DFT results

| Formula | Space group | Case | Theory | Ionization potential (IP) [eV] |
|---|---|---|---|---|
| F3 Li2 Rb1 | I4/mmm | (100) facet, d_slab = 3.9 Å | DFT-HSE06 | 8.30 |